Simulation summary

BaNiN [Pnma, no. 62]
functional: r²SCAN+DMFT at 600 K with no U on the anions, paramagnetic, from the conductivity under 0.5 eV
plasma energy of the conductivity under 0.5 eV by DMFT: 2.30 eV

Bi2Sn2S5 [Pnma, no. 62]
functional: rev-vdW-DF2
volume: 25.1 Å³/atom

Sc3S4 [I4/mmm, no. 139]
functional: r²SCAN, quasi-harmonic to first order
mean linear thermal expansion at 300 K by r2SCAN: 11.0 10⁻⁶/K
mean linear thermal expansion from 300 to 1000 K by r2SCAN: 12.0 10⁻⁶/K
mean Grüneisen parameter at 300 K by r2SCAN: 1.50
thermal pressure coefficient at 300 K by r2SCAN: 2.83 MPa/K

AuAlTe2 [I-42d, no. 122]
functional: G0W0 with spin-orbit coupling
calculated band gap: 1.20 eV

Ga4SnSb2Te [I-42m, no. 121]
functional: r²SCAN's bands fitted to HSE06's (with spin-orbit coupling)
band gap of the bands used, in HSE06 with spin-orbit coupling: 0.63 eV

Zn4Te3S [P-43m, no. 215]
functional: DD-r²SCANH with spin-orbit coupling
excess of the least direct gap over the band gap by DD-r2SCANH: 0.04 eV

La3RhPd [P2_1/c, no. 14], (100) surface
functional: r²SCAN
surface energy: 0.76 J/m2

Ca2TiSnSi2O10 [P-1, no. 2]
functional: r²SCAN
bulk modulus: 128 GPa

cubic AlF3
functional: HSE06, on the structure from r²SCAN, of the electrons alone, at long wavelengths
birefringence in HSE06: 0.000
refractive index in HSE06: 1.354
experimental value: AlF3 (R-3c): refractive index 1.376

Sc5PS4 [Immm, no. 71]
functional: r²SCAN
resistivity at 300 K of a square wire 8 nm wide in r2SCAN, with any correction for spin-orbit coupling: 33.6 μΩ cm
Drude lifetime of the electrons at 300 K in r2SCAN, with any correction for spin-orbit coupling: 5.7 fs
phonon-limited resistivity at 77 K by Ziman's formula in r2SCAN, with any correction for spin-orbit coupling: 3.55 μΩ cm
plasma energy in r2SCAN, with any correction for spin-orbit coupling: 5.75 eV
rise of the phonon-limited resistivity with temperature at 300 K in r2SCAN, with any correction for spin-orbit coupling: 0.371 % per K
ratio of the highest to the lowest resistivity by direction: 1.05

Ti6VO12 [P1, no. 1]
functional: Meep, on r²SCAN+U with the gap of HSE06
wire-grid extinction ratio at 248 nm: 15.0 dB
wire-grid transmittance at 248 nm: 58 %

Tl2Te3 [C2/c, no. 15]
functional: Slack's formula on r²SCAN's elastic constants
lattice thermal conductivity at 300 K by Slack's formula: 0.4 W/(m K)
experimental value: thermal conductivity 0.5 W/(m K) (polycrystal, lattice part, hot-pressed, approximate)